Calculated properties

| crystal | case | theory | remark | Zn 2p3/2 binding energy shift relative to the substrate peak [eV] | initial-state term of ΔEB(Zn 2p3/2) relative to the substrate line [eV] | Zn 2p3/2 final-state shift vs. the substrate line [eV] |
|---|---|---|---|---|---|---|
| fluorinated wurtzite ZnO(10-10), with 11.9 F per nm² | surface Zn atom (bonded to O and 2 F, and to O of the adsorbate; 0.9 Å below the adsorbate-free surface's top heavy atom) beside intact adsorbed MeOH, coverage 0.75 per nm² | r2SCAN ΔSCF on r2SCAN+rVV10 geometries | its lab check passed, but had no case like this; the surface is metastable, as it has a lower form | -0.01 | -0.75 | 0.74 |